Formula; System; Method; Remark; Result
Ru (0001), bare; "reaction Hf(NMe2)4 → C8H23HfN4* + H* (by C-H scission; Hf(NMe2)4 = tetrakis(dimethylamido)hafnium) at a full inhibitor layer of 1,2,4-triazole (bound by triazole → C2H3N3*; 3.8 per nm²), 1.57 nm² surface unit cell, gas-phase pressure of 10 Pa"; transition-state theory on rev-vdW-DF2//r²SCAN+rVV10; "not checked against measurements; with estimated vibrations"; "Arrhenius activation energy at 250 °C, relative to the adsorbed state 0.42 eV; log10 of the forward rate constant from the adsorbed state (s⁻¹) at 250 °C 4.6; log10(k_−1/s⁻¹) for the reverse step at 250 °C 11.1; log10 γ (γ = reaction probability per collision) at 250 °C -8.3"
amorphous MoO3 with 4.1 OH per nm² (a model of molybdenum's native oxide); "reaction O-H* + MoCl5 → O-MoCl4* + HCl at a full inhibitor layer of 3-hexyne (bound by hexyne + H* → C6H11*; 2.7 per nm²), 1.46 nm² cell, gas at 10 Pa"; transition-state theory on r²SCAN+rVV10; "not checked against measurements; a higher saddle may lie on the way; from a constrained structure, not a true saddle; one patch of a glass that a learned potential made; the products lie above the transition state; with estimated vibrations"; "Arrhenius activation energy at 400 °C, relative to the adsorbed state 0.81 eV; log10 of the pre-exponential factor for the reaction from the adsorbed state in s⁻¹ at 400 °C 14.2; log10 of the forward rate constant from the adsorbed state (s⁻¹) at 400 °C 8.1; log10 γ (γ = reaction probability per collision) at 400 °C -4.4"
amorphous Ta2O5 with 4.7 OH per nm²; reaction O-H* + MoCl5 → O-MoCl4* + HCl, 1.27 nm² cell, gas at 10 Pa; transition-state theory on optB88-vdW//r²SCAN+rVV10; "r2SCAN+rVV10 missed its lab check on sticking probabilities; a higher saddle may lie on the way; includes a surface proton's move; one patch of a glass that a learned potential made; other bonds change too; the slab has a lower form; with estimated vibrations"; "Arrhenius activation energy at 250 °C, relative to the adsorbed state 0.36 eV; log10 of the forward rate constant from the adsorbed state (s⁻¹) at 250 °C 10.6"
amorphous Si3N4 with 4.3 NH2 and 4.3 NH per nm²; reaction NH2* + BuSH → SBu* + NH3 (BuSH = butanethiol), 1.16 nm² cell, gas at 10 Pa; transition-state theory on ωB97M-V//r²SCAN+rVV10; "r2SCAN+rVV10 missed its lab check on sticking probabilities; its edge-sharing tetrahedra may be unusually reactive; one patch of a glass that a learned potential made; the slab has a lower form"; "Arrhenius activation energy at 250 °C, relative to the adsorbed state 1.13 eV; log10 of the forward rate constant from the adsorbed state (s⁻¹) at 250 °C 0.7; log10(k_−1/s⁻¹) for the reverse step at 250 °C 0.9; log10 γ (γ = reaction probability per collision) at 250 °C -10.2"
amorphous SiO2 surface with an OH density of 4.1 nm⁻²; "reaction Mo(cht)(CO)3 → Mo(cht)(CO)2* + CO (Mo(cht)(CO)3 = tricarbonyl(cycloheptatriene)molybdenum) at a full inhibitor layer of (dimethylamino)trimethylsilane (bound by SiMe3(NMe2) + H* → SiC3H9* + C2H7N; 2.8 per nm²), less one molecule per cell,, 1.45 nm² surface unit cell, gas-phase pressure of 10 Pa"; transition-state theory on ωB97M-V//r²SCAN+rVV10; "not checked against measurements; from a constrained structure, not a true saddle; one patch of a glass that a learned potential made; the slab has a lower form; with estimated vibrations"; "Arrhenius activation energy at 250 °C, relative to the adsorbed state 1.82 eV; log10 of the forward rate constant from the adsorbed state (s⁻¹) at 250 °C -4.7; log10(k_−1/s⁻¹) for the reverse step at 250 °C 5.0; log10 γ (γ = reaction probability per collision) at 250 °C -15.8"
OH-functionalized 4H-SiC(0001) with one group on each top-layer Si atom; reaction O-H* + MoO2Cl2 → O-MoO2Cl* + HCl, 0.98 nm² surface unit cell, gas-phase pressure of 10 Pa; transition-state theory on optB88-vdW//r²SCAN+rVV10; "r2SCAN+rVV10 missed its lab check on sticking probabilities; a higher saddle may lie on the way; a lower path may exist; on the hexagonally stacked one of this polytype's two terraces"; "Arrhenius activation energy at 250 °C, relative to the adsorbed state 0.62 eV; log10 of the forward rate constant from the adsorbed state (s⁻¹) at 250 °C 4.3; log10(k_−1/s⁻¹) for the reverse step at 250 °C 1.7; log10 γ (γ = reaction probability per collision) at 250 °C -8.5"
W (110), bare; "reaction SiH3(NiPr2) → SiH2(NiPr2)* + H* (SiH3(NiPr2) = (diisopropylamino)silane) at a full inhibitor layer of butanethiol (bound by BuSH → C4H9* + S* + ½ H2; 2.7 per nm²), 1.48 nm² surface unit cell, gas-phase pressure of 10 Pa"; transition-state theory on optB88-vdW//r²SCAN+rVV10; "not checked against measurements; a higher saddle may lie on the way; the inhibitors move aside, over an unknown barrier; with estimated vibrations"; "Arrhenius activation energy at 250 °C, relative to the adsorbed state 0.12 eV; log10 of the forward rate constant from the adsorbed state (s⁻¹) at 250 °C 11.9; log10(k_−1/s⁻¹) for the reverse step at 250 °C 4.6; log10 γ (γ = reaction probability per collision) at 250 °C 0.0"
Cu (100), bare; "reaction HfCl4 → HfCl3* + Cl* at a full inhibitor layer of (dimethylamino)trimethylsilane (bound by SiMe3(NMe2) → SiC5H14N* + ½ H2; 2.0 per nm²), 1.01 nm² surface unit cell, gas-phase pressure of 10 Pa"; transition-state theory on optB88-vdW//r²SCAN+rVV10; "not checked against measurements; from a constrained structure, not a true saddle; the inhibitors move aside, over an unknown barrier; the top may be a constrained point on the way into the layer; with estimated vibrations"; "Arrhenius activation energy at 250 °C, relative to the adsorbed state 1.20 eV; log10 of the forward rate constant from the adsorbed state (s⁻¹) at 250 °C 1.9; log10(k_−1/s⁻¹) for the reverse step at 250 °C 3.3; log10 of the site-normalised forward rate (s⁻¹) at 250 °C, reverse step neglected -1.3"
AlN(0001) slab in which three of every four top aluminum atoms carry NH2 and the fourth carries NH3; reaction N-H* + Ru(cymene)(chd) → N-Ru(cymene)(chd·H)* (Ru(cymene)(chd) = (1,3-cyclohexadiene)(p-cymene)ruthenium), 1.00 nm² surface unit cell, gas-phase pressure of 10 Pa; transition-state theory on r²SCAN+rVV10; "this method missed its lab check on sticking probabilities; a higher saddle may lie on the way; a lower path may exist; crowded by its periodic images; the polar slab has an unscreened field"; "Arrhenius activation energy at 250 °C, relative to the adsorbed state 2.11 eV; log10 of the pre-exponential factor for the reaction from the adsorbed state in s⁻¹ at 250 °C 11.9; log10 of the forward rate constant from the adsorbed state (s⁻¹) at 250 °C -8.4; log10 of the site-normalised forward rate (s⁻¹) at 250 °C, reverse step neglected -14.7"
pristine TiN(100); "reaction Hf(NMe2)4 → C8H23HfN4* + H* (by C-H scission, on the surface's metal atoms; Hf(NMe2)4 = tetrakis(dimethylamido)hafnium) at a full inhibitor layer of 3-hexyne (bound by hexyne → C6H9* + ½ H2; 2.8 per nm²), 1.78 nm² surface unit cell, gas-phase pressure of 10 Pa"; transition-state theory on r²SCAN+rVV10; "not checked against measurements; from a constrained structure, not a true saddle; its electronic state is in doubt; with estimated vibrations"; "Arrhenius activation energy at 250 °C, relative to the adsorbed state 1.54 eV; log10 of the pre-exponential factor for the reaction from the adsorbed state in s⁻¹ at 250 °C 7.8; log10 of the forward rate constant from the adsorbed state (s⁻¹) at 250 °C -7.0"
amorphous Al2O3 surface with an OH density of 7.2 nm⁻²; reaction O-H* + WF6 → O-WF5* + HF, 1.11 nm² surface unit cell, gas-phase pressure of 10 Pa; transition-state theory on HSE06-D3(BJ)//r²SCAN+rVV10; "r2SCAN+rVV10 missed its lab check on sticking probabilities; a higher saddle may lie on the way; includes a surface proton's move; one patch of a glass that a learned potential made; other bonds change too; the slab has a lower form"; "Arrhenius activation energy at 250 °C, relative to the adsorbed state 1.12 eV; log10 of the forward rate constant from the adsorbed state (s⁻¹) at 250 °C 3.2"
wurtzite-type CoO(0001) surface with a bridging OH coverage of 5.7 nm⁻² (model of the native oxide of Co); reaction MoF6 → MoF5* + F*, 1.40 nm² surface unit cell, gas-phase pressure of 10 Pa; transition-state theory on rev-vdW-DF2//r²SCAN+rVV10; "this method missed its lab check on sticking probabilities; a higher saddle may lie on the way; a lower path may exist; includes a rearrangement of the surface; other bonds change too; the saddle may be that of another motion; this method nearly closes the oxide's gap"; "Arrhenius activation energy at 250 °C, relative to the adsorbed state 0.26 eV; log10 of the forward rate constant from the adsorbed state (s⁻¹) at 250 °C 10.6"